Simulation summary

formula & space group & case & theory & result \\
\hline
Ca8N4Se & I-4m2, No. 119 & neutral Ca interstitial, 26-atom supercell, referenced to the pure elements & DFT-PBEsol & defect formation energy 1.13 eV \\
Ni2SrGe & R-3m, No. 166 & (11-20)-oriented surface, 8.2 Å thick & DFT-PBEsol & work function 3.56 eV \\